Simulation summary

We ran r²SCAN, harmonic on monoclinic Ag<sub>2</sub>ZnSiSe<sub>2</sub>S<sub>2</sub> [C2] (element: Zn) and found that its r2SCAN frequency of the lowest optical mode at Γ (negative values denote imaginary frequencies) is 44 cm-1, its r2SCAN frequency of the highest-lying Γ phonon before the LO-TO correction is 492 cm-1, its lowest r2SCAN vibrational frequency among modes that double the unit cell (negative for an imaginary mode) is 19 cm-1, its r2SCAN most negative phonon frequency (0 if no imaginary modes) is 0 cm-1, its highest frequency in the r²SCAN phonon dispersion is 516 cm-1 and its first moment of the normalized r2SCAN phonon density of states is 184 cm-1. We ran r²SCAN, harmonic on orthorhombic BaCuScTe<sub>3</sub> [Cmcm] and found that its r2SCAN frequency of the lowest optical mode at Γ (negative values denote imaginary frequencies) is 44 cm-1, its r2SCAN frequency of the highest-lying Γ phonon before the LO-TO correction is 212 cm-1, its lowest r2SCAN vibrational frequency among modes that double the unit cell (negative for an imaginary mode) is 21 cm-1, its r2SCAN most negative phonon frequency (0 if no imaginary modes) is 0 cm-1, its highest frequency in the r²SCAN phonon dispersion is 225 cm-1 and its first moment of the normalized r2SCAN phonon density of states is 108 cm-1.